Calculated properties

Compound, Space group, System, Theory, Remark, Result
monoclinic zirconia, -, "fluorine–fluorine complex (Fᵢ–F_O), charge -1, spin 1/2, on the O site with 3 Zr at a mean 2.09 Å, about C1 symmetry, nucleus: F with 3 Zr at 2.19 to 2.34 Å, 1 F at 2.27 Å and 1 O at 2.39 Å, part of the defect, 2.31 Å from the atom with the most spin", HSE06, in a test radical the isotropic part was over 25% off the all-electron value, isotropic ¹⁹F hyperfine coupling a 12.1 MHz; axial ¹⁹F hyperfine coupling b (A∥ = a + 2b) 10.8 MHz
HfSiO4, I41/amd, "F on O's site next to Ti on Hf's site, charge 0, spin 1/2, about Cs symmetry, nucleus: F with 1 Si at 1.65 Å and 1 Hf at 2.23 Å, part of the defect, 2.77 Å from the atom with the most spin", DD-PBE0 on HSE06 geometries, -, isotropic ¹⁹F hyperfine coupling a 93.4 MHz; axial ¹⁹F hyperfine coupling b (A∥ = a + 2b) 14.5 MHz; net spin on the atom (in its Voronoi cell) 0.017 electrons
Si₂N₂O (disilicon dinitride oxide), #36, "fluorine–fluorine complex (F_O–F_O), charge -1, spin 1/2, about Cs symmetry, nucleus: F with 2 Si at 1.89 to 1.92 Å, part of the defect, 1.89 Å from the atom with the most spin", PBEsol on HSE06 geometries, this charge is never the stable one; in a test radical the isotropic part was over 25% off the all-electron value, isotropic ¹⁹F hyperfine coupling a 368 MHz; axial ¹⁹F hyperfine coupling b (A∥ = a + 2b) 145 MHz
4H-silicon carbide, -, "fluorine–carbon complex (F_C–C_Si), 4H polytype, charge 0, spin 1/2, on the hexagonal site of Si and the quasi-cubic site of C, about Cs symmetry, nucleus: F with 1 Si at 1.62 Å, part of the defect, 2.4 Å from the atom with the most spin", DD-PBE0 on HSE06 geometries, -, isotropic ¹⁹F hyperfine coupling a 49.2 MHz; axial ¹⁹F hyperfine coupling b (A∥ = a + 2b) 13.5 MHz; net spin on the atom (in its Voronoi cell) 0.014 electrons
bixbyite yttrium oxide, -, "fluorine–fluorine complex (F_O–F_O), charge -1, spin 1/2, about C1 symmetry, nucleus: F with 4 Y at 2.34 to 2.49 Å and 1 F at 2.49 Å, part of the defect, 2.34 Å from the atom with the most spin", PBEsol on HSE06 geometries, in a test radical the isotropic part was over 25% off the all-electron value, isotropic ¹⁹F hyperfine coupling a 15.4 MHz; axial ¹⁹F hyperfine coupling b (A∥ = a + 2b) 2.62 MHz
A-lanthanum oxide, -, "zirconium–fluorine complex (Zr_La–F_O), charge -1, spin 1/2, on the O site with 6 La at a mean 2.73 Å, about C1 symmetry, nucleus: F with 5 La at 2.61 to 2.93 Å and 2 O at 2.94 to 2.98 Å, part of the defect, 2.77 Å from the atom with the most spin", r2SCAN on HSE06 geometries, the cell is far too small for this state; in a test radical the isotropic part was over 25% off the all-electron value, isotropic ¹⁹F hyperfine coupling a 4.69 MHz; axial ¹⁹F hyperfine coupling b (A∥ = a + 2b) 0.84 MHz
zircon-type ZrSiO₄, -, "vacancy–fluorine complex (V_Si–F_O), charge 0, spin 1/2, about Cs symmetry, nucleus: F with 2 Zr at 2.04 to 2.24 Å, part of the defect, 2.65 Å from the atom with the most spin", PBEsol on HSE06 geometries, in a test radical the isotropic part was over 25% off the all-electron value, isotropic ¹⁹F hyperfine coupling a -5.13 MHz; axial ¹⁹F hyperfine coupling b (A∥ = a + 2b) 1.91 MHz
monoclinic hafnium oxide, -, "lanthanum–fluorine complex (La_Hf–F_O), charge +1, spin 1/2, on the O site with 3 Hf at a mean 2.08 Å, about C1 symmetry, nucleus: F with 2 Hf at 2.08 to 2.23 Å and 1 La at 2.32 Å, part of the defect, 3.11 Å from the atom with the most spin", DD-PBE0 on HSE06 geometries, -, isotropic ¹⁹F hyperfine coupling a -0.06 MHz; axial ¹⁹F hyperfine coupling b (A∥ = a + 2b) 1.30 MHz; net spin on the atom (in its Voronoi cell) 0.000 electrons
MgO, Fm-3m, "F on O's site next to a vacancy of Mg, charge 0, spin 1/2, about C4v symmetry, nucleus: F with 5 Mg at 2.07 to 2.18 Å, part of the defect, 4.31 Å from the atom with the most spin", PBEsol on HSE06 geometries, "HSE06, which gave the structure, may spread the hole too far; in a test radical the isotropic part was over 25% off the all-electron value", isotropic ¹⁹F hyperfine coupling a 2.28 MHz; axial ¹⁹F hyperfine coupling b (A∥ = a + 2b) 0.72 MHz
alpha-Al2O3, R-3c, "F on O's site next to Ge on Al's site, charge +1, spin 1/2, about C1 symmetry, nucleus: F with 3 Al at 1.82 to 2.12 Å, part of the defect, 2.3 Å from the atom with the most spin", PBEsol on HSE06 geometries, this charge is never the stable one; in a test radical the isotropic part was over 25% off the all-electron value, isotropic ¹⁹F hyperfine coupling a 795 MHz; axial ¹⁹F hyperfine coupling b (A∥ = a + 2b) 103 MHz
ordered Hf₀.₅Zr₀.₅O₂, #7, "lanthanum–fluorine complex (La_Hf–F_O), polar orthorhombic phase, Hf and Zr in alternate (001) planes, charge +1, spin 1/2, on the O site with 1 Hf and 2 Zr at a mean 2.11 Å, about C1 symmetry, nucleus: F with 2 Zr at 2.12 to 2.21 Å and 1 La at 2.45 Å, part of the defect, 3.41 Å from the atom with the most spin", HSE06, "a lower, rearranged state exists; in a test radical the isotropic part was over 25% off the all-electron value", isotropic ¹⁹F hyperfine coupling a 0.35 MHz; axial ¹⁹F hyperfine coupling b (A∥ = a + 2b) 1.35 MHz
α-quartz germanium dioxide, -, "silicon–fluorine complex (Si_Ge–F_O), charge 0, spin 1/2, about C1 symmetry, nucleus: F with 1 Si at 1.60 Å, part of the defect, 2.54 Å from the atom with the most spin", DD-PBE0 on HSE06 geometries, this charge is never the stable one, isotropic ¹⁹F hyperfine coupling a 666 MHz; axial ¹⁹F hyperfine coupling b (A∥ = a + 2b) 88.0 MHz; net spin on the atom (in its Voronoi cell) 0.094 electrons
rutile SnO2, P42/mnm, "F on O's site next to Ga on Sn's site, charge +1, spin 1/2, about Cs symmetry, nucleus: F with 2 Sn at 2.14 to 2.15 Å and 1 Ga at 2.36 Å, part of the defect, 3.17 Å from the atom with the most spin", r2SCAN on HSE06 geometries, in a test radical the isotropic part was over 25% off the all-electron value, isotropic ¹⁹F hyperfine coupling a -5.34 MHz; axial ¹⁹F hyperfine coupling b (A∥ = a + 2b) 0.51 MHz